Calculated properties

1. CdMg3Te4 [P-43m, no. 215], B at an interstitial site (B_i), ordered phase of the alloy: G0W0@r2SCAN + r2SCAN+rVV10 relaxation energies (remark: a lower state may be missing; spin-orbit coupling matters here, and is left out; an unsure finite-size correction; the host's gap may be too narrow; not converged with the cell's size; not checked against measurements) transition level ε(+3/+1) measured from the VBM 1.09 eV
2. h-BN, vacant N site (VN), overall spin moment 1 μB when the defect charge is 0, 0 μB when it is -1: HISS (remark: this method missed its lab check) transition level ε(0/-1) measured from the VBM 4.95 eV, transition level ε(0/-1) measured down from the CBM 1.31 eV
3. alpha-Al2O3 [R-3c], C on O's site next to Ca on Al's site, in its lowest form at each charge: r²SCAN (remark: the pair may not be bound; not checked against measurements) transition level ε(-1/-2) measured from the VBM 3.95 eV, pressure derivative of the (-1/-2) level position above the valence-band maximum 17 meV/GPa, pressure dependence of the (-1/-2) level depth below EC, d(EC − ET)/dP 33 meV/GPa
4. C [Fd-3m, no. 227], Mg–Sn complex (MgC–SnC), ground-state structure at each charge state q: r²SCAN transition level ε(0/-1) measured from the VBM 4.12 eV, pressure derivative of the (0/-1) level position above the valence-band maximum 10 meV/GPa, pressure dependence of the (0/-1) level depth below EC, d(EC − ET)/dP -5 meV/GPa
5. ferroelectric TaLiO3 [R3c, no. 161], Ag at an interstitial site (Ag_i): r2SCAN with HSE06 band edges + a polaron self-interaction correction (remark: a lower state may be missing; less sure for a partly filled d or f shell; the host's gap is unsure; the guest may have taken a host atom's site) transition level ε(+1/0) measured from the VBM 5.07 eV, transition level ε(+1/0) measured down from the CBM 0.37 eV
6. w-AlN, vanadium on the Al site, ground-state structure at each charge state q: HSE (remark: not checked against measurements) transition level ε(+2/+1) measured from the VBM 1.32 eV, pressure derivative of the (+2/+1) level position above the valence-band maximum 2 meV/GPa, pressure dependence of the (+2/+1) level depth below EC, d(EC − ET)/dP 42 meV/GPa
7. 2H-MoTe2 [P63/mmc], Pd on Mo's site: G0W0@r2SCAN + r2SCAN+rVV10 relaxation energies (remark: not converged with the cell's size; less sure for a partly filled d or f shell; a charge may not be stable; not checked against measurements) transition level ε(+2/+1) measured from the VBM 0.07 eV
8. Si2CN4 [Aea2, no. 41], Co at an interstitial site (Co_i): HSE (remark: a lower state may be missing; less sure for a partly filled d or f shell; the host's gap may be too narrow; this method missed its lab check) transition level ε(+2/+1) measured from the VBM 1.74 eV, transition level ε(+2/+1) measured down from the CBM 4.05 eV, transition level ε(+1/0) measured from the VBM 3.63 eV, transition level ε(+1/0) measured down from the CBM 2.15 eV, transition level ε(0/-1) measured from the VBM 3.87 eV, transition level ε(0/-1) measured down from the CBM 1.92 eV
9. Si2N2O [Cmc21, no. 36], B on the Si site (BSi), overall spin moment 1 μB when the defect charge is 0, 0 μB when it is -1: HISS (remark: this method missed its lab check) transition level ε(0/-1) measured from the VBM 1.56 eV, transition level ε(0/-1) measured down from the CBM 5.87 eV
10. monoclinic HfO2 [P21/c], Nb on Hf's site next to interstitial H, in its lowest form at each charge: HSE (remark: not checked against measurements) transition level ε(+1/0) measured from the VBM 3.57 eV, pressure derivative of the (+1/0) level position above the valence-band maximum -7 meV/GPa, pressure dependence of the (+1/0) level depth below EC, d(EC − ET)/dP 7 meV/GPa
11. an extra Rh atom in phosphosilicate glass with one P to eight Si, mean over cells' lowest sites: r²SCAN (remark: not checked against measurements; the glass is a bond-switching model; inside a band) transition level ε(+3/+2) measured from the VBM -1.02 eV
12. Al7ScN8 [Cm, no. 8], Gd on the Sc site (GdSc), ordered phase of the alloy: r2SCAN with HSE06 band edges + a polaron self-interaction correction (remark: the host's gap may be too narrow; 4f levels left out) transition level ε(+1/0) measured from the VBM 0.89 eV, transition level ε(+1/0) measured down from the CBM 4.46 eV